DFT results

Crystal, Case, Functional, Remark, Transition-state energy of an earlier step on adsorption (relative to the separated reactants) [eV]
OH-terminated amorphous Al2O3 (7.2 OH nm⁻²), "reaction O-H* + SiH2Cl2 → O-SiH2Cl* + HCl, supercell area of 1.11 nm²", rev-vdW-DF2//r2SCAN+rVV10, "r2SCAN+rVV10 missed its lab check on barriers; a lower path may exist; an adduct forms first, over the path's highest saddle; one patch of a glass that a learned potential made; the saddle covers only part of the step; the slab has a lower form", -0.30